| Formula | Symmetry | System | Theory | Interstitial carbon binding energy [eV] | Relaxation volume of one C interstitial [Å³] | Change in the cell's net magnetic moment due to a single carbon interstitial [μB] |
|---|---|---|---|---|---|---|
| Co3YB2 | P6/mmm | carbon interstitial | r2SCAN | -1.45 | 5.5 | 0.42 |
| Ni16Nb6Ge3As4 | R-3m | carbon interstitial | r2SCAN | -0.38 | -0.1 | 0.00 |
| Pd16Hf6Si7 | Fm-3m | carbon interstitial | r2SCAN | 1.81 | -0.2 | 0.00 |
| KPt5 | P6/mmm | interstitial C | r2SCAN | -0.77 | 21.5 | 0.00 |